{"formula": "LaY2Sc2", "sg": "P4/mbm, tetragonal", "xc": "r²SCAN", "minimum Sc–Sc interatomic distance [Å]": 3.15, "shortest Y–Sc bond length [Å]": 3.27, "minimum La–La interatomic distance [Å]": 3.61}
{"formula": "SrSnGeO5", "sg": "C2/c, monoclinic", "xc": "r²SCAN", "shortest Ge–O bond length [Å]": 1.76, "shortest Sn–O bond length [Å]": 1.96, "shortest Sr–O bond length [Å]": 2.41}
{"formula": "Y6N5F", "sg": "C2/m", "xc": "r²SCAN", "shortest Y–N bond length [Å]": 2.32, "shortest Y–F bond length [Å]": 2.56}
{"formula": "RbNpI2Br6", "sg": "P-1, triclinic", "xc": "r2SCAN+rVV10", "shortest Np–Br bond length [Å]": 2.67, "minimum I–I interatomic distance [Å]": 2.74, "shortest Rb–Br bond length [Å]": 3.52}
{"formula": "K3Zn(NO3)Cl4", "sg": "Pnma, orthorhombic", "xc": "r²SCAN", "shortest N–O bond length [Å]": 1.25, "shortest Zn–Cl bond length [Å]": 2.26, "shortest K–O bond length [Å]": 2.71}
{"formula": "YCo6Ge6", "sg": "Immm, orthorhombic", "xc": "r²SCAN", "shortest Co–Ge bond length [Å]": 2.40, "minimum Ge–Ge interatomic distance [Å]": 2.41, "shortest Y–Ge bond length [Å]": 2.70}
{"formula": "La4BiAs2Se", "sg": "P2/m, monoclinic", "xc": "r2SCAN+rVV10", "shortest La–As bond length [Å]": 3.05, "shortest La–Se bond length [Å]": 3.17, "shortest La–Bi bond length [Å]": 3.22}
{"formula": "NbV2Ga", "sg": "P4/mmm, tetragonal", "xc": "r²SCAN", "shortest Nb–V bond length [Å]": 2.71, "shortest V–Ga bond length [Å]": 2.71}
{"formula": "Ba3Pd2Ag3", "sg": "Cmcm, orthorhombic", "xc": "r²SCAN", "shortest Pd–Ag bond length [Å]": 2.74, "shortest Ba–Pd bond length [Å]": 3.34}
{"formula": "Na2CoGaO4", "sg": "R-3m, rhombohedral", "xc": "r2SCAN+U", "shortest Co–O bond length [Å]": 1.95, "shortest Ga–O bond length [Å]": 2.00, "shortest Na–O bond length [Å]": 2.32}
{"formula": "TlPr(SeO4)2", "sg": "R-3", "xc": "r²SCAN", "shortest Se–O bond length [Å]": 1.62, "shortest Pr–O bond length [Å]": 2.40, "shortest Tl–O bond length [Å]": 3.15}
{"formula": "RbScGeS4", "sg": "P2_1/m, monoclinic", "xc": "r2SCAN+rVV10", "shortest Ge–S bond length [Å]": 2.17, "shortest Sc–S bond length [Å]": 2.55, "shortest Rb–S bond length [Å]": 3.13}
{"formula": "La5CoGe2", "sg": "Pbam, orthorhombic", "xc": "r²SCAN", "shortest La–Co bond length [Å]": 2.53, "shortest La–Ge bond length [Å]": 3.18}
{"formula": "SrCu4Sb2", "sg": "P4_2/mnm, tetragonal", "xc": "r²SCAN", "minimum Cu–Cu interatomic distance [Å]": 2.54, "shortest Cu–Sb bond length [Å]": 2.68, "shortest Sr–Sb bond length [Å]": 3.18}
{"formula": "RaB2C2", "sg": "I4/mcm, tetragonal", "xc": "r²SCAN", "shortest B–C bond length [Å]": 1.56, "shortest Ra–C bond length [Å]": 3.13}
{"formula": "Sc3PdAu2In3", "sg": "P-62m, hexagonal", "xc": "r²SCAN", "shortest Pd–In bond length [Å]": 2.71, "shortest Au–In bond length [Å]": 2.84, "shortest Sc–Au bond length [Å]": 2.94}
{"formula": "LiScGe", "sg": "P-62m", "xc": "r²SCAN", "shortest Li–Ge bond length [Å]": 2.56, "shortest Sc–Ge bond length [Å]": 2.84}
{"formula": "HfZr3Pd2", "sg": "P4mm, tetragonal", "xc": "r²SCAN", "shortest Hf–Pd bond length [Å]": 2.86, "shortest Zr–Pd bond length [Å]": 2.89}
{"formula": "Sr2NpZrS6", "sg": "P2_1/c, monoclinic", "xc": "r2SCAN+rVV10", "shortest Zr–S bond length [Å]": 2.55, "shortest Np–S bond length [Å]": 2.66, "shortest Sr–S bond length [Å]": 2.97}
{"formula": "VCr8", "sg": "I4/mmm, tetragonal", "xc": "r²SCAN", "minimum Cr–Cr interatomic distance [Å]": 2.55, "shortest V–Cr bond length [Å]": 2.57}
{"formula": "Sc3IrO", "sg": "Cmcm, orthorhombic", "xc": "r²SCAN", "shortest Sc–O bond length [Å]": 2.21, "shortest Sc–Ir bond length [Å]": 2.71}
{"formula": "Al(NH3)2Br3", "sg": "C2/m, monoclinic", "xc": "r2SCAN+rVV10", "shortest N–H bond length [Å]": 1.02, "shortest Al–N bond length [Å]": 1.97, "shortest Al–Br bond length [Å]": 2.47}
{"formula": "CsAuI2Cl", "sg": "I4/mmm, tetragonal", "xc": "r2SCAN+rVV10", "shortest Au–Cl bond length [Å]": 2.32, "shortest Au–I bond length [Å]": 2.68, "shortest Cs–I bond length [Å]": 4.01}
{"formula": "MgPd3Ag2", "sg": "Cmmm, orthorhombic", "xc": "r²SCAN", "shortest Mg–Pd bond length [Å]": 2.69, "shortest Pd–Ag bond length [Å]": 2.73}
{"formula": "K3Sc2CrSe6", "sg": "C2/m, monoclinic", "xc": "r2SCAN+rVV10", "shortest Cr–Se bond length [Å]": 2.61, "shortest Sc–Se bond length [Å]": 2.72, "shortest K–Se bond length [Å]": 3.20}
{"formula": "C8H12ClNO2", "sg": "Cc, monoclinic", "xc": "r2SCAN+rVV10", "shortest H–O bond length [Å]": 0.98, "shortest H–N bond length [Å]": 1.04, "shortest C–H bond length [Å]": 1.08, "shortest C–O bond length [Å]": 1.23, "minimum C–C interatomic distance [Å]": 1.38, "shortest H–Cl bond length [Å]": 2.06}
{"formula": "KInSn2Br6", "sg": "C2/c, monoclinic", "xc": "r2SCAN+rVV10", "shortest Sn–Br bond length [Å]": 2.72, "shortest K–Br bond length [Å]": 3.21, "shortest In–Br bond length [Å]": 3.26}
{"formula": "Y2ZrPd9", "sg": "P4/mmm, tetragonal", "xc": "r²SCAN", "minimum Pd–Pd interatomic distance [Å]": 2.80, "shortest Zr–Pd bond length [Å]": 2.80, "shortest Y–Pd bond length [Å]": 2.87}
{"formula": "C9H15GdO12", "sg": "Cc", "xc": "r2SCAN+rVV10", "shortest H–O bond length [Å]": 0.97, "shortest H–C bond length [Å]": 1.08, "shortest C–O bond length [Å]": 1.25, "minimum C–C interatomic distance [Å]": 1.39, "shortest Gd–O bond length [Å]": 2.36}
{"formula": "Tl4Ba3O9", "sg": "R3, rhombohedral", "xc": "r²SCAN", "shortest Tl–O bond length [Å]": 2.23, "shortest Ba–O bond length [Å]": 2.62}
{"formula": "BaIrZnIn2", "sg": "P4/mmm, tetragonal", "xc": "r²SCAN", "shortest Ir–Zn bond length [Å]": 2.49, "shortest Ir–In bond length [Å]": 2.58, "shortest Ba–In bond length [Å]": 3.58}
{"formula": "MgTiAu2", "sg": "Fm-3m, cubic", "xc": "r²SCAN", "shortest Mg–Au bond length [Å]": 2.81, "shortest Ti–Au bond length [Å]": 2.81}